Simulation summary

zinc-blende AlAs [F-43m], Zr on Al's site, in the growth that favours it most, with chemical potentials relative to the elements of -2.46 eV for Zr and -1.04 eV for Al by r2SCAN with HSE06 band edges (remark: not checked against measurements) -> formation energy E$_f$ of the defect with charge +1 for a Fermi level at the top of the valence band 1.02 eV, formation energy E$_f$ of the defect with charge -1 for a Fermi level at the top of the valence band 4.91 eV, formation energy with the Fermi level at midgap 2.07 eV
diamond cubic Si [Fd-3m], interstitial Pd, in the growth that favours it most, with chemical potentials relative to the elements of -1.02 eV for Pd by r2SCAN with HSE06 band edges (remark: a lower state may be missing; the defect may not keep this charge in a larger cell; not checked against measurements) -> formation energy E$_f$ of the defect with charge +1 for a Fermi level at the top of the valence band 1.89 eV
zinc-blende Ge$_{0.5}$Si$_{0.5}$, $\mathrm{Au_{Ge}}$ defect, in the growth that favours it most, with chemical potentials relative to the elements of -0.02 eV for Au and 0 eV for Ge by r2SCAN with HSE06 band edges (remark: the defect may not keep this charge in a larger cell; not checked against measurements) -> formation energy E$_f$ of the defect with charge -3 for a Fermi level at the top of the valence band 4.64 eV
α-Ga2O3 [R-3c], interstitial K, in the growth that favours it most, with chemical potentials relative to the elements of -1.53 eV for K by r2SCAN with HSE06 band edges (remark: a lower state may be missing; not checked against measurements) -> formation energy E$_f$ of the defect with charge +1 for a Fermi level at the top of the valence band 4.22 eV, formation energy with the Fermi level at midgap 6.54 eV
cubic Sc$_2$O$_3$, $\mathrm{W_{Sc}}$ defect, on the 8a site with 6 O neighbours at a mean 2.12 Å, in the growth that favours it most, with chemical potentials relative to the elements of 0 eV for W and -4.76 eV for Sc by r2SCAN with HSE06 band edges (remark: not checked against measurements) -> formation energy E$_f$ of the defect with charge +3 for a Fermi level at the top of the valence band -8.27 eV, formation energy E$_f$ of the defect with charge +2 for a Fermi level at the top of the valence band -5.67 eV, formation energy E$_f$ of the defect with charge +1 for a Fermi level at the top of the valence band -2.24 eV, formation energy E$_f$ of the defect with charge 0 for a Fermi level at the top of the valence band 1.66 eV, formation energy E$_f$ of the defect with charge -1 for a Fermi level at the top of the valence band 6.85 eV, formation energy with the Fermi level at midgap 0.02 eV
4H-SiC, $\mathrm{Ag_{C}}$ defect, on the 2b site with 4 Si neighbours at a mean 1.88 Å, in the growth that favours it most, with chemical potentials relative to the elements of 0 eV for Ag and -0.59 eV for C by r2SCAN with HSE06 band edges (remark: not converged with the cell's size; an unsure finite-size correction; not checked against measurements) -> formation energy E$_f$ of the defect with charge +3 for a Fermi level at the top of the valence band 2.92 eV
β-Si$_3$N$_4$, $\mathrm{Rh_{Si}}$ defect, in the growth that favours it most, with chemical potentials relative to the elements of -0.36 eV for Rh and -1.6 eV for Si by r2SCAN with HSE06 band edges (remark: not converged with the cell's size; not checked against measurements) -> formation energy E$_f$ of the defect with charge +2 for a Fermi level at the top of the valence band 4.95 eV
polar orthorhombic ZrO$_2$, $\mathrm{B_{i}}$ defect, with chemical potentials relative to the elements of 0 eV for B by r2SCAN with HSE06 band edges (remark: a lower state may be missing; not checked against measurements) -> formation energy E$_f$ of the defect with charge +3 for a Fermi level at the top of the valence band -8.34 eV, formation energy E$_f$ of the defect with charge +2 for a Fermi level at the top of the valence band -4.02 eV, formation energy E$_f$ of the defect with charge +1 for a Fermi level at the top of the valence band -0.13 eV, formation energy E$_f$ of the defect with charge 0 for a Fermi level at the top of the valence band 4.09 eV, formation energy E$_f$ of the defect with charge -1 for a Fermi level at the top of the valence band 7.97 eV, formation energy with the Fermi level at midgap -0.09 eV
h-BN [P63/mmc], interstitial Co, in the growth that favours it most, with chemical potentials relative to the elements of 0 eV for Co by r2SCAN+rVV10 with HSE06 band edges (remark: a lower state may be missing; not checked against measurements) -> formation energy E$_f$ of the defect with charge +1 for a Fermi level at the top of the valence band 0.12 eV, formation energy E$_f$ of the defect with charge 0 for a Fermi level at the top of the valence band 4.10 eV, formation energy E$_f$ of the defect with charge -1 for a Fermi level at the top of the valence band 8.40 eV, formation energy E$_f$ of the defect with charge -2 for a Fermi level at the top of the valence band 14.79 eV, formation energy with the Fermi level at midgap 2.88 eV
ordered Ge$_{0.25}$Si$_{0.75}$ [P$\bar{4}$m2, tetragonal], $\mathrm{Pd_{i}}$ defect, an ordered alloy, in the growth that favours it most, with chemical potentials relative to the elements of -1.02 eV for Pd by r2SCAN with HSE06 band edges (remark: a lower state may be missing; the defect may not keep this charge in a larger cell; not checked against measurements) -> formation energy E$_f$ of the defect with charge +2 for a Fermi level at the top of the valence band 2.46 eV, formation energy E$_f$ of the defect with charge +1 for a Fermi level at the top of the valence band 2.11 eV
bixbyite In2O3 [Ia-3], interstitial Ti, in the growth that favours it most, with chemical potentials relative to the elements of -3.86 eV for Ti by r2SCAN with HSE06 band edges (remark: a lower state may be missing; an unsure finite-size correction; not checked against measurements) -> formation energy E$_f$ of the defect with charge +4 for a Fermi level at the top of the valence band -6.43 eV, formation energy with the Fermi level at midgap -1.22 eV
zinc-blende CdS [F-43m], As on Cd's site, in the growth that favours it most, with chemical potentials relative to the elements of 0 eV for As and -1.28 eV for Cd by r2SCAN with HSE06 band edges + a hydrogenic model with r2SCAN's band mass (remark: not checked against measurements) -> formation energy E$_f$ of the defect with charge 0 for a Fermi level at the top of the valence band 2.09 eV
anatase TiO$_2$ [I4$_1$/amd, tetragonal], $\mathrm{Nb_{Ti}}$ defect, in the growth that favours it most, with chemical potentials relative to the elements of -1.16 eV for Nb and -2.78 eV for Ti by r2SCAN with HSE06 band edges + a hydrogenic model with r2SCAN's band mass (remark: not checked against measurements) -> formation energy E$_f$ of the defect with charge 0 for a Fermi level at the top of the valence band -0.02 eV
O1 Zn1, $\mathrm{Ir_{Zn}}$ defect, in the growth that favours it most, with chemical potentials relative to the elements of 0 eV for Ir and -1.86 eV for Zn by r2SCAN with HSE06 band edges (remark: not checked against measurements) -> formation energy E$_f$ of the defect with charge +2 for a Fermi level at the top of the valence band -0.01 eV, formation energy E$_f$ of the defect with charge +1 for a Fermi level at the top of the valence band 1.73 eV, formation energy E$_f$ of the defect with charge 0 for a Fermi level at the top of the valence band 3.72 eV, formation energy E$_f$ of the defect with charge -1 for a Fermi level at the top of the valence band 6.49 eV, formation energy with the Fermi level at midgap 2.53 eV
sinoite (Si$_2$ON$_2$), $\mathrm{Se_{N}}$ defect, in the growth that favours it most, with chemical potentials relative to the elements of -0.77 eV for Se and -2.3 eV for N by r2SCAN with HSE06 band edges (remark: not converged with the cell's size; not checked against measurements) -> formation energy E$_f$ of the defect with charge +1 for a Fermi level at the top of the valence band 0.15 eV, formation energy E$_f$ of the defect with charge 0 for a Fermi level at the top of the valence band 5.19 eV, formation energy E$_f$ of the defect with charge -1 for a Fermi level at the top of the valence band 8.84 eV, formation energy E$_f$ of the defect with charge -2 for a Fermi level at the top of the valence band 14.70 eV, formation energy with the Fermi level at midgap 3.46 eV
HfZrO4 [Cmmm], Si on O's site, on the 4g site with 1 Hf + 2 Zr neighbours at a mean 2.10 Å, in the growth that favours it most, with chemical potentials relative to the elements of -0.02 eV for Si and -4.64 eV for O by r2SCAN with HSE06 band edges (remark: an unsure finite-size correction; the host itself is unstable; the chemical potentials are unsure; not checked against measurements) -> formation energy E$_f$ of the defect with charge +6 for a Fermi level at the top of the valence band -16.58 eV, formation energy with the Fermi level at midgap -0.69 eV